Simulation summary

PBEsol run on SrAgCrTe3 (P21/m) finished: volume = 26 Å³ per atom